Calculated properties

- Pb-doped GaN (P63mc, 1.39% of Ga sites substituted, 6.1×10²⁰ cm⁻³), neutral dopant in a 3m configuration, repeated periodically, cell clamped at the dopant-free r2SCAN lattice: r2SCAN (remark: not checked against measurements) avg. NN bond length at the Pb atom 2.236 angstrom, shortest nearest-neighbour bond length at the lead atom 2.230 angstrom, maximum Pb–ligand bond length 2.254 angstrom, Pb displacement from the substitutional site 0.02 angstrom, magnetic moment per impurity atom 0.97 Bohr magnetons, avg. NN bond length of the replaced host atom (undoped) 1.948 angstrom
- crystalline InAs (F-43m) containing 6.25 Pb_In impurities per hundred In sites (1.1×10²¹ cm⁻³), neutral dopant in a periodic supercell, lattice parameters fixed at undoped r2SCAN+rVV10 values, -43m site symmetry: r2SCAN (remark: not checked against measurements) avg. NN bond length at the Pb atom 2.768 angstrom, Pb displacement from the substitutional site 0.00 angstrom, avg. NN bond length of the replaced host atom (undoped) 2.634 angstrom